First-principles data

Crystal & System & Theory & Widest Cl–Hf–S angle [°] \\
\hline
gaseous HfCl4(SMe2) & name: tetrachloro(dimethyl sulfide)hafnium & ωB97X-D3(BJ) & 176 \\